Lu3GeS2 (space group C2/c)
functional: r2SCAN
avg. imaginary dielectric constant from band-to-band transitions (800–2500 nm): 5.1
⟨σ_abs⟩/V over the 700–1350 nm band for a small sphere in H₂O: 15.5 μm² per μm³
⟨σ_abs⟩/V over the 400–700 nm band for a small sphere in H₂O: 14.2 μm² per μm³

PtSi₂ (space group Fm3̄m)
functional: r2SCAN
phonon-limited resistivity at room temperature along the most conductive direction (r2SCAN): 21.16 micro-ohm cm
r2SCAN electrical resistivity anisotropy ratio (max/min): 1.00
phonon-limited resistivity at 77 K from the Ziman formula (r2SCAN): 3.62 micro-ohm cm
temperature coefficient of resistivity (TCR) due to electron-phonon scattering at room temperature, calculated with r2SCAN: 0.371 % per K
Drude momentum relaxation time at room temperature calculated with r²SCAN: 9.0 fs
unscreened plasma frequency ωp from the r²SCAN functional: 5.08 eV